Simulation summary

Q: What does SevenNet-l3i5 (machine-learned potential) give for PdNiTe4 (C2/m)?
A: The polycrystalline shear modulus in the Voigt-Reuss-Hill approximation is 15.71 GPa and the Young's modulus (Voigt–Reuss–Hill average) is 42.43 GPa.

Q: What does PBEsol give for PbSiGe2 (Pmm2)?
A: The volume per atom is 26.0 Å3/atom.

Q: What does PBE+D3(BJ) give for a sheet of SnNbVS6 (Cm) (2 layers)?
A: The cleavage energy is 0.49 J m-2.

Q: What does PBE give for a (100) slab of Ag2CoSn (P4/nmm) (6.1-Å-thick slab)?
A: The computed E_gap is 0.00 eV.

Q: What does PBE give for a (11-20) slab of LaTiAl4 (P6/mmm) (4.5-Å-thick slab) (remark: doubtful)?
A: The electronic DOS in a window of about ±0.2 eV centered on the Fermi energy is 0.745 states/eV per atom.

Task: estimate the PET-OMAD-S+D3(BJ) (machine-learned potential) result for In5Ga3Te2Se2S4 (P3m1) (remark: doubtful: the cell and its end members may not have kept one structure).
Answer: energy relative to the composition-weighted average of In4TeSeS2 and Ga4TeSeS2 in their P3m1 forms 15.86 meV per atom

Task: estimate the optB88-vdW result for Cl_O in layered LiNbO2 (1 out of 16) (remark: doubtful: the moment doesn't fit the electron count, so bands are partly filled on this k-mesh).
Answer: total magnetization of the cell 0.749 μB and highest spin magnetic moment among all atomic sites 0.152 μB

Q: What does PBEsol give for a neutral Cu interstitial in CuHfTiSb3 (Pmm2) (24-atom cell, from the pure elements)?
A: The energy of formation is 0.57 eV.